Simulation summary

Al15As16BiS48 (Cm, no. 8); optB86b-vdW; calculated energy band gap 0.99 eV
Ag9GaSe6 (P213); DFT-HSE06; calculated energy band gap 0.68 eV
F56I7SbXe8 (I4, no. 79); r²SCAN+rVV10; calculated energy band gap 3.38 eV
S3SbSc (R3m, no. 160); DFT-HSE06; calculated energy band gap 1.64 eV
ordered CdTe0.25Se0.75 (Pmm2, no. 25); DFT-HSE06; calculated energy band gap 1.25 eV
B2BaS4 (Cc, no. 9); DFT-HSE06; calculated energy band gap 3.59 eV
CuZn2InSe4 (I-42m); HSE06+D3; calculated energy band gap 1.58 eV
AgAsGa2Se2 (I-4m2, no. 119); DD-r²SCANH with spin-orbit coupling; calculated energy band gap 0.89 eV